| Crystal | Case | Theory | Remark | Core-level Mg 2p3/2 binding-energy shift (relative to Mg bonded to 10 C in gaseous MgCp2) [eV] |
|---|---|---|---|---|
| Ge(100)-(2×1), with one H on each dimer atom | Mg atom (in C5H5Mg; bonded to 5 C, and to Ge of the surface) of the adsorbed product of the step Ge-H* + MgCp2 → Ge-Mg(C5H5)* + CpH, coverage 0.78 per nm² | PBEsol ΔSCF on r2SCAN+rVV10 geometries | not checked against measurements; the product may have lower forms | -1.33 |